{"formula": "N3Sc2Ti", "sg": "C2/m", "case": "spin-orbit: if heavy", "xc": "isotropic Eliashberg theory in r²SCAN", "superconducting temperature by isotropic Eliashberg theory [K]": 0.3}
{"formula": "GeHfTi2", "sg": "Cmcm", "xc": "isotropic Eliashberg theory in r²SCAN", "superconducting temperature by isotropic Eliashberg theory [K]": 0.2}
{"formula": "rock-salt YS", "sg": "Fm-3m", "xc": "isotropic Eliashberg theory in PBEsol", "superconducting temperature by isotropic Eliashberg theory [K]": 2.5, "measured": "superconducting temperature 1.9 K (NaCl type)"}
{"formula": "RuSc2Zn3", "sg": "P63/mmc", "case": "spin-orbit: if heavy", "xc": "isotropic Eliashberg theory in r²SCAN", "superconducting temperature by isotropic Eliashberg theory [K]": 3.2}
{"formula": "PrSi", "sg": "Pnma", "xc": "isotropic Eliashberg theory in r²SCAN", "superconducting temperature by isotropic Eliashberg theory [K]": 0.3}
{"formula": "C4GaV6", "sg": "Cmcm", "xc": "isotropic Eliashberg theory in PBEsol", "superconducting temperature by isotropic Eliashberg theory [K]": 0.0}
{"formula": "BaCa6Mg6", "sg": "Immm", "xc": "isotropic Eliashberg theory in PBEsol", "superconducting temperature by isotropic Eliashberg theory [K]": 0.0}
{"formula": "Ca8Mg", "sg": "I4/mmm", "xc": "isotropic Eliashberg theory in r²SCAN", "superconducting temperature by isotropic Eliashberg theory [K]": 0.0}